Computed values

Task: estimate the HSE06 on r2SCAN geometries result for a Ga atom (bonded to 4 O; 3.76 Å from the defect) at interstitial H (charge -1; as H on metal; nearest metals Zn at 1.7 Å, Zn at 1.9 Å, Ga at 2.4 Å, Ga at 3.2 Å and Zn at 3.3 Å) in Ga-Zn-O in the amorphous phase (Ga:Zn at. ratio 1:1) (remark: such values missed their lab check; a learned potential made the glass; usually not the lowest form at this charge; the sign means little, as η is near 1).
Answer: quadrupole coupling C_Q of ⁷¹Ga 13.9 MHz